Computed values

| compound | symmetry | method | calculated band gap [eV] | lab value |
|---|---|---|---|---|
| α-lead fluoride | - | DFT-HSE06 | 5.5 | PbF2 (cubic, Fm-3m): band gap = 5.0 eV |
| Sc$_{3}$SiSe$_{2}$ | C2/c, no. 15 | DFT-r2SCAN | 0.0 | - |